Calculated properties

* amorphous InGaZnO4, O atom (bonded to 2 In, 1 Ga and 1 Zn; 3.60 Å from the defect) at an O vacancy holding one H (charge -1; as H on metal; the missing O was bonded to 1 In, 1 Ga and 1 Zn; nearest metals In at 1.8 Å, Zn at 1.9 Å, Ga at 2.1 Å, In at 2.7 Å and In at 3.5 Å): LAK on r²SCAN geometries (remark: such values missed their lab check; a learned potential made the glass; it may ionize in a larger cell; metals trap two of the electrons, and in HSE06 such forms are almost never as stable as charge +1) electric quadrupole coupling constant C_Q of the O-17 nucleus 1.89 MHz
* amorphous indium zinc oxide with an atomic In:Zn ratio of 1:3, O atom (bonded to 1 In and 3 Zn; 3.42 Å from the defect) at interstitial H (charge -1; as a hydroxyl; nearest metals Zn at 2.0 Å, Zn at 2.2 Å, Zn at 2.6 Å, In at 2.6 Å and Zn at 2.7 Å): HSE06 on r²SCAN geometries (remark: such values missed their lab check; a learned potential made the glass; it may ionize in a larger cell; metals trap two of the electrons, and in HSE06 such forms are almost never as stable as charge +1) electric quadrupole coupling constant C_Q of the O-17 nucleus 3.50 MHz
* amorphous In-Ga-Zn-O (In:Ga:Zn = 2:1:2), O atom (bonded to 3 In and 1 Ga; 3.26 Å from the defect) at interstitial H (charge +1; as a hydroxyl; nearest metals In at 2.5 Å, In at 2.7 Å, In at 2.8 Å, Zn at 2.8 Å and In at 2.9 Å): HSE06 on r²SCAN geometries (remark: such values missed their lab check; a learned potential made the glass; includes a lasting rearrangement of the glass) electric quadrupole coupling constant C_Q of the O-17 nucleus 3.40 MHz